HSE06 gives F replacing O (FO) in triclinic NdMoO4Br [P-1] (site multiplicity 2, Wyckoff letter i, coordinates 0.19, 0.43, 0.7) (remark: 4f levels left out) a (0/+) level relative to the valence band maximum of 1.93 eV and a (0/+) level's depth below the conduction band minimum of 1.14 eV.

r2SCAN gives monoclinic In2Ge2O7 a formation energy per atom of -1.84 eV atom⁻¹.

r2SCAN gives the cubic Bi2Ir2O7 (110) surface [Fd-3m] (outermost layer 2 O, subsurface BiIr) a workfunction of 4.68 eV.

r2SCAN predicts that the hexagonal YAl3C3 (10-10) surface [P63/mmc] (outermost layer Al2C (out of Al3C3), subsurface AlC2 (out of Al3C3) and 2 Y) has a mean of the two principal surface stresses (tension positive) of 2.1 N/m.

r2SCAN predicts that the (11-20) surface of Cu6Ge [R-3m] (ending in Cu6Ge over Cu6Ge) has a mean of the two principal surface stresses (tension positive) of 2.4 N/m.

HSE06 gives F replacing O (FO) in tetragonal Y4Si2O7S3 [I41/amd] (16h position, fractional coordinates 0, 0.02, 0.17) a (-/+) level relative to the valence band maximum of 3.37 eV and a (-/+) level's depth below the conduction band minimum of 0.17 eV.

HSE06 gives the triclinic GaS2 (11-1) surface [P-1] (outermost layer S, subsurface Ga, from the bulk band edges) a conduction band minimum below the vacuum level of 4.58 eV.

r2SCAN gives the orthorhombic TiW (100) surface [Amm2] (outermost layer TiW3, subsurface Ti3W) a workfunction of 4.79 eV.

r2SCAN predicts that the (001) surface of AgMg2GaS4 [I-42m] (ending in half a plane of Mg over 2 S) has a surface energy per unit area of 0.88 J/m^2.

r2SCAN predicts that the monoclinic K3NpO4(OH)2·2H2O (100) surface [P21/c] (outermost layer H, subsurface O and K, from the bulk band edges) has an ionisation energy of 4.38 eV.

r2SCAN with HSE06 band edges predicts that F on O's site in scheelite-type BaMoO4 [I41/a] has a zero-phonon line (ZPL) for hole capture at q = 0 of 3.98 eV, a structural relaxation energy after a defect of charge 0 captures a hole of 1.19 eV, a ⟨ħω⟩ (h⁺ capture, initial q = 0) of 63 meV, a lower-bound Huang-Rhys factor for capture of a hole by the defect with charge 0 of 18.8, a classical hole capture barrier (q = 0) of 1.64 eV and an emission peak energy for radiative hole capture in charge state 0 of 2.79 eV.

HSE06 predicts that O on S's site in rock-salt BaS [Fm-3m] has a (0/2+) level relative to the valence band maximum of 0.59 eV and a (0/2+) level's depth below the conduction band minimum of 2.53 eV.

r2SCAN+U predicts that the (001) surface of wolframite-type MnMoO4 [P2/c] (ending in O over O and MnMo, from the bulk band edges) has a conduction band minimum below the vacuum level of 5.01 eV.

r2SCAN with HSE06 band edges predicts that Se vacancy in YScO2Se [P21/m] (remark: further charges may be stable) has a number of unpaired spins in charge state +2 of 0.00, a number of unpaired spins in charge state +1 of 1 and a number of unpaired spins in charge state 0 of 0.00.

r2SCAN+rVV10 gives a substitutionally disordered alloy of (As0.3665Sb0.6335)2Te3 [R-3m] an alloy mixing energy E_mix of 8.0 meV/atom, an Ω (regular solution model) of 0.086 eV per shared site, a density ρ of 6.26 g cm⁻³ and a volume in excess of the Vegard's law prediction of 0.8 %.

r2SCAN gives the tetragonal LiYbO2 (001) surface [I41/amd] (outermost layer O, subsurface LiYb) an E_CBM − ESS (lowest unoccupied surface state) of 0.15 eV and a mean of the two principal surface stresses (tension positive) of 1.3 N/m.

r2SCAN+U predicts that the monoclinic W(PO4)F (110) surface [C2/c] (outermost layer half a layer of W, subsurface F) has a surface energy per unit area of 0.88 J/m^2.

RPA+ on HSE06's orbitals predicts that Ni_i diffusion in diamond-cubic Si (net charge 0) has a three-dimensional diffusion barrier of 0.09 eV.

r2SCAN with HSE06 band edges gives interstitial F in InF3 [R-3c] (in the growth that favours it most) a defect formation energy E^f for a mid-gap Fermi level of 1.36 eV.

r2SCAN predicts that a substitutionally disordered alloy of In0.938Mn0.062N [P63mc] has an alloy mixing energy E_mix of 27.2 meV/atom, an Ω (regular solution model) of 0.927 eV per shared site, a net spin magnetization of 0.00 μB/atom, a density ρ of 6.77 g cm⁻³ and a volume in excess of the Vegard's law prediction of 0.4 %.

HSE06 gives the P–Si complex (PC–SiC) in cubic C [Fd-3m] a metastable (0/+) level relative to the valence band maximum of 4.71 eV, a metastable (0/+) level's depth below the conduction band minimum of 0.59 eV, a metastable (-/0) level relative to the valence band maximum of 4.57 eV and a metastable (-/0) level's depth below the conduction band minimum of 0.73 eV.

r2SCAN+rVV10 gives monoclinic AgPdBr4 [C2/c] a first-neighbor distance r(Pd–Br) of 2.49 Å and a first-neighbor distance r(Ag–Br) of 2.79 Å.

HSE06 gives the N–N complex (NO–NO) in alpha-quartz GeO2 [P3121] a complex binding energy for EF at midgap (isolated defects minus complex) of 1.60 eV, a complex binding energy for EF at the CBM (isolated defects minus complex) of -0.51 eV and a complex binding energy for neutral defects (isolated defects minus complex) of 1.20 eV.

r2SCAN predicts that tetragonal K4ThMo4O16 [I41/a] has an E_hull of 0.0 meV/atom, an atomisation energy per atom of 5.59 eV atom⁻¹, a density ρ of 3.85 g cm⁻³ and a heat of formation with spin-orbit effects included of -2.502 eV atom⁻¹. In the lab, K4ThMo4O16 (tetragonal scheelite superstructure) shows a density of 3.89 g/cm³ (single crystal, from lattice constants, X-ray).

r2SCAN gives the N–H complex (N_S–H_i) in 2H-WS2 [P63/mmc] a complex binding energy for N_S[-] + H_i[+] -> (N_S-H_i)[0] (isolated defects minus complex) of 2.82 eV.

r2SCAN with HSE06 band edges predicts that a vacancy on the Cu sublattice (VCu) in cubic Cu6SnWSe8 [F-43m] (defect formation energy minimized over growth conditions) has a defect formation energy at the valence band maximum (q = 0) of 0.81 eV and a defect formation energy at the valence band maximum (q = -1) of 0.95 eV.

DD-RSH-CAM predicts that Se vacancy in Cd4SeS3 [R3m] (remark: further charges may be stable) has a (0/2+) level relative to the valence band maximum of 1.26 eV and a (0/2+) level's depth below the conduction band minimum of 0.97 eV.

r2SCAN predicts that a substitutionally disordered alloy of (In0.625Lu0.375)2O3 [Ia-3] has an average In–O nearest-neighbor distance of 2.20 Å and an average Lu–O nearest-neighbor distance of 2.22 Å.

r2SCAN+rVV10 gives Bi2Ge2S5 [P-3m1] an electron affinity of an isolated layer of 5.06 eV, a monolayer thickness between outermost atomic centers of 12.84 Å, a layer strain upon isolation from the bulk of 0.0 %, an interlayer distance in the bulk crystal of 15.66 Å and a shortest interlayer contact distance d_min of 3.62 Å.

r2SCAN with HSE06 band edges predicts that Ni replacing Ti (NiTi) in orthorhombic CaTi2O5 [Pbam] (4h position, fractional coordinates 0.12, 0.64, 0.5) (remark: further charges may be stable) has a number of unpaired spins in charge state +4 of 4, a number of unpaired spins in charge state +2 of 4, a number of unpaired spins in charge state +1 of 3, a number of unpaired spins in charge state 0 of 2, a number of unpaired spins in charge state -1 of 1 and a number of unpaired spins in charge state -2 of 2.

r2SCAN with HSE06 band edges gives Nd replacing Zn (Nd_Zn) in columbite-type ZnV2O6 an emission linewidth at room temperature for hole capture by the 0 charge state of 0.35 eV.

r2SCAN+rVV10 with HSE06 band edges gives Sb replacing Sn (SbSn) in orthorhombic SnTe [Pnma] a (0/+) level relative to the valence band maximum of 0.46 eV and a (0/+) level's depth below the conduction band minimum of 0.00 eV.